Computed values

The (11-20) surface of ScAgTe2 (No. 160) (thickness t = 6.3 Å) was studied in HSE06 hybrid DFT, where its calculated E_gap equals 1.66 eV. The (1 0 0) surface of ZrTaCoSi2 (No. 119) (thickness t = 7.5 Å) was studied in DFT (PBEsol), where its calculated E_gap equals 0.00 eV. Cd3Zn3S2TeSe3 (No. 6) was studied in r2SCAN meta-GGA, where its calculated E_gap equals 1.21 eV. Within r2SCAN meta-GGA, the (1 1 0) surface of Ti2Pd2GaSb (No. 122) (thickness t = 6.4 Å) is found to have a calculated E_gap of 0.00 eV. Within HISS, the (1 0 0) surface of CrSnO4 (No. 119) (thickness t = 5.7 Å) is found to have a calculated E_gap of 1.01 eV. Zn5TeS2Se2 (P1) was studied in optPBE-vdW, where its calculated E_gap equals 1.27 eV. Within r²SCAN+D3(BJ), ordered In2S1.5Se1.5 (No. 6) is found to have a calculated E_gap of 0.85 eV. Within HSE12+SOC, ordered Mg0.4Zn0.6S0.8Te0.2 (No. 160) is found to have a calculated E_gap of 1.12 eV. The (10-11) surface of IrCo (No. 164) (thickness t = 8.8 Å) was studied in HSE06 hybrid DFT, where its calculated E_gap equals 0.00 eV. Within HSE06 hybrid DFT, the (1 1 0) surface of Ta2NbRu2Cu (No. 99) (thickness t = 8.5 Å) is found to have a calculated E_gap of 0.00 eV. The (1 1 0) surface of MgLa2Al (No. 225) (thickness t = 13.5 Å) was studied in HSE06 hybrid DFT, where its calculated E_gap equals 0.00 eV. The (001) surface of WPt2 (Cmcm) (6.8 Å film) was studied in r²SCAN+SOC, where its calculated E_gap equals 0.00 eV. Sc2Zn3Al (P63/mmc) was studied in MS-B86bl, where its calculated E_gap equals 0.00 eV. Within WC, Ba4GeTeI2 (P2/m) is found to have a calculated E_gap of 0.00 eV. Within HSE06 hybrid DFT, the (1 1 0) surface of BaRu2O8 (No. 12) (thickness t = 9.4 Å) is found to have a calculated E_gap of 1.15 eV. Within GAM, Zr4Ir4FeCoNi2Al4 (No. 121) is found to have a calculated E_gap of 0.00 eV.